Formula & System & Functional & Remark & Maximum displacement of a substrate atom due to all N atoms in the supercell [Å] & Total host strain energy E$_{strain}$ from all N atoms in the cell [eV] \\
\hline
interstitial N beneath the Si-terminated (10$\bar{1}$1) surface of hexagonal MoSi$_2$ & N adlayer at 9.8 at./nm² (7 at./cell), most weakly held atom buried at its energetically preferred site no more than 2.15 Å down, rest of the layer still on the surface & rev-vdW-DF2 & the layer reconstructs the surface, and other reconstructions may be lower; a whole plane shifted sideways, so it may depend on the slab's size & 1.88 & 5.48 \\